DFT results

* Al4GeO8 in C2/m, electrons: HSE06 + SOC Seebeck coefficient at 600 K and a carrier concentration of 1e+18 cm⁻³ -472 μV K⁻¹, Seebeck coefficient at 600 K and a carrier concentration of 1e+19 cm⁻³ -277 μV K⁻¹, Seebeck coefficient at 600 K and a carrier concentration of 1e+20 cm⁻³ -109 μV K⁻¹
* LuBi3O6 in R-3, #148: r2SCAN formation energy from the elements -1.86 eV atom⁻¹
* full-Heusler Co2MnGe: r2SCAN mean linear CTE at 300 K 9.8 10⁻⁶/K, mean CLTE, 300 K to 1000 K 10.7 10⁻⁶/K, mean linear CTE at 300 K (full QHA) 10.3 10⁻⁶/K, electronic contribution to the CTE 0.1 10⁻⁶/K, average Gruneisen parameter at 300 K 1.83, thermal pressure slope α_V·K_T at 300 K 6.0 MPa/K
* MgZnO2 in Pna21, #33, Mg 2p3/2: HSE06 core-level binding energy referenced to the VBM 46.73 eV
* ilmenite NiTiO3, temperature: 300 K: r2SCAN+U median mean free path of heat carriers 66 nm, v_median of heat-carrying phonons 4.1 km/s, median lifetime of heat-carrying phonons 12 ps
* RbLiSO4 in P21/c, #14: r2SCAN centre of the most intense infrared absorption band 1114 cm^-1, integrated IR intensity (strongest peak) 774 km/mol, infrared intensity sum 3318 km/mol, highest longitudinal-optic (LO) polar mode frequency 1217 cm^-1
* BiScIrO6 in P-31c, #163: r2SCAN square root of the c-axis mean-square displacement (MSD) of O at 298 K 0.103 Å, √⟨u_⊥c²⟩ of O at 298 K 0.088 Å
* La6MnGe2S14 in P3, #143: r2SCAN and PBEsol+U (remark: signs depend on the cell's orientation) piezoelectric coefficient d11 0.2 pC/N, piezoelectric coefficient d14 -0.7 pC/N, piezoelectric coefficient d15 -5.4 pC/N, piezoelectric coefficient d22 -0.3 pC/N, piezoelectric coefficient d31 -7.3 pC/N, piezoelectric coefficient d33 13.3 pC/N
* Tl2Sr(SeO4)2 in R-3m, #166: HSE06 ε_inf 3.37, index of refraction (n) 1.84, birefringence Δn 0.031, electronic zero-frequency reflectivity R(0) 0.087, electronic dipole polarizability 22.4 Å³ per formula unit
* B8 AlP: r2SCAN λ_e-ph 0.28, partial λ of the lowest three phonon branches relative to λ_tot 35 %, SC transition temperature (Tc) 0.00 K, anisotropic superconducting transition temperature 0.00 K, Sommerfeld constant γ including the electron-phonon factor (1 + λ) 0.52 mJ/(K² mol of formula units), total DOS at the Fermi level (both spins) 0.09 per eV per atom
* YB4 in P4/mbm, #127: r2SCAN ω_p 3.4 eV, root-mean-square Fermi velocity 0.67 ×10⁶ m/s, total DOS at the Fermi level (both spins) 0.10 per eV per atom, λ_e-ph 0.23, transport EPC parameter 0.25, λ_tr-weighted median phonon energy 41 meV
* Nb2NiRuSn2 in I-42d, #122, electron transport: HSE06 + SOC Seebeck coefficient at 900 K and a carrier concentration of 1e+18 cm⁻³ -150 μV K⁻¹, Seebeck coefficient at 900 K and a carrier concentration of 1e+19 cm⁻³ -354 μV K⁻¹, Seebeck coefficient at 900 K and a carrier concentration of 1e+20 cm⁻³ -256 μV K⁻¹, Seebeck coefficient at 900 K and a carrier concentration of 1e+21 cm⁻³ -100 μV K⁻¹
* ZnGe(PO4)2 in C2/m, electrons: r2SCAN + SOC Seebeck coefficient at 600 K and a carrier concentration of 1e+18 cm⁻³ -480 μV K⁻¹, Seebeck coefficient at 600 K and a carrier concentration of 1e+19 cm⁻³ -285 μV K⁻¹, Seebeck coefficient at 600 K and a carrier concentration of 1e+20 cm⁻³ -115 μV K⁻¹
* YMoN3 in Pmc21, #26, temperature: 600 K: r2SCAN phonon frequency at 50% of cumulative κ_lat (grain size 100 nm) 94 cm^-1, phonon frequency at 90% of cumulative κ_lat (grain size 100 nm) 433 cm^-1
* Nb2FeB2 in P4/mbm, #127: PBEsol ρ_a(300 K) 36 μΩ·cm, resistivity parallel to c at 300 K 38 μΩ·cm
* chalcopyrite Ga2AsP: r2SCAN thermal expansion contribution to the band gap temperature coefficient at 300 K -0.13 meV/K, zero-point lattice expansion (ZPLE) contribution to the band gap ZPR -37 meV, thermal expansion contribution to the band gap renormalization at 300 K (including zero-point expansion) -56 meV